Computed values

Within LAK on r2SCAN geometries, an O atom (bonded to 2 In and 1 Ga; 3.08 Å from the defect) at an O vacancy holding one H (charge +1; as H on metal; the missing O was bonded to 1 In, 1 Ga and 1 Zn; nearest metals Ga at 1.7 Å, In at 2.0 Å, Zn at 3.2 Å, Ga at 3.2 Å and In at 3.7 Å) in amorphous multicomponent oxide with In, Ga and Zn cations in a mole ratio of 3:2:1 (remark: such values missed their lab check; a learned potential made the glass; includes a lasting rearrangement of the glass) is found to have a ¹⁷O quadrupolar coupling constant C_Q of 3.32 MHz.
An O atom (bonded to 2 Ga and 1 Zn; 2.91 Å from the defect) at an O vacancy (charge 0; the missing O was bonded to 2 Ga and 1 Zn; nearest metals Ga at 1.6 Å, Ga at 1.7 Å, Zn at 2.6 Å, Ga at 3.0 Å and Ga at 3.3 Å) in a-GaZnO (Ga:Zn = 5:1) was studied in HSE06 on r2SCAN geometries (remark: such values missed their lab check; a learned potential made the glass), where its ¹⁷O quadrupolar coupling constant C_Q equals 6.13 MHz.